{"formula": "ordered Cs0.5Na0.5NO3", "sg": "C2/c", "xc": "DFT (r2SCAN)", "E_form [eV per atom]": -1.01}
{"formula": "As4Hf2Ni2Pd2Zr", "sg": "Pm", "xc": "DFT (r2SCAN)", "E_form [eV per atom]": -0.85}
{"formula": "Li4O5Ta", "sg": "I4/m", "xc": "DFT (r2SCAN)", "E_form [eV per atom]": -2.38}
{"formula": "Rb2Ho2NpSe6", "sg": "C2/m", "xc": "r2SCAN+rVV10", "E_form [eV per atom]": -1.92}
{"formula": "AgAu3Ba2Sb4", "sg": "P-4m2", "xc": "r2SCAN+rVV10", "E_form [eV per atom]": -0.65}
{"formula": "AsNiZr2", "sg": "P21/m", "xc": "DFT (r2SCAN)", "E_form [eV per atom]": -0.93}
{"formula": "K2TeO4 (potassium tellurate(VI))", "sg": "Fddd", "xc": "DFT (r2SCAN)", "E_form [eV per atom]": -1.52}
{"formula": "Al3Sc5Zr", "sg": "P63/mcm", "xc": "DFT (r2SCAN)", "E_form [eV per atom]": -0.38}
{"formula": "FeNi9Si2", "sg": "P4/mmm", "xc": "DFT (r2SCAN)", "E_form [eV per atom]": -0.32}
{"formula": "O9ScSn2Sr3", "sg": "P-3m1", "xc": "DFT (r2SCAN)", "E_form [eV per atom]": -2.65}
{"formula": "LaCo2Zn", "sg": "Pmma", "xc": "DFT (r2SCAN)", "E_form [eV per atom]": -0.18}
{"formula": "Ca2Au7", "sg": "Cmcm", "xc": "DFT (r2SCAN)", "E_form [eV per atom]": -0.57}
{"formula": "C14H9CuN6S", "sg": "Ama2", "xc": "r2SCAN+rVV10", "E_form [eV per atom]": 0.06}
{"formula": "BaBiFSe2", "sg": "P4/nmm", "xc": "r2SCAN+rVV10", "E_form [eV per atom]": -1.97}
{"formula": "Pd2Cu3Au", "sg": "Cmmm", "xc": "DFT (r2SCAN)", "E_form [eV per atom]": -0.13}
{"formula": "Cr4ZnGeC2", "sg": "P-6m2", "xc": "DFT (r2SCAN)", "E_form [eV per atom]": 0.00}
{"formula": "Er2Pt", "sg": "Pnma", "xc": "DFT (r2SCAN)", "E_form [eV per atom]": -1.09}
{"formula": "AuRbSe", "sg": "Cmcm", "xc": "r2SCAN+rVV10", "E_form [eV per atom]": -0.82}
{"formula": "AlRhRuSc", "sg": "Pmmm", "xc": "DFT (r2SCAN)", "E_form [eV per atom]": -0.91}
{"formula": "C12H12AgNO3S", "sg": "P21", "xc": "r2SCAN+rVV10", "E_form [eV per atom]": -0.20}
{"formula": "NbTi6Zn", "sg": "P4/mmm", "xc": "DFT (r2SCAN)", "E_form [eV per atom]": -0.02}
{"formula": "CrMo2Te6", "sg": "C2/m", "xc": "r2SCAN+rVV10", "E_form [eV per atom]": -0.29}
{"formula": "InLi2Sn", "sg": "Pmmn", "xc": "DFT (r2SCAN)", "E_form [eV per atom]": -0.36}
{"formula": "Au3In", "sg": "P63/mmc", "xc": "DFT (r2SCAN)", "E_form [eV per atom]": -0.13}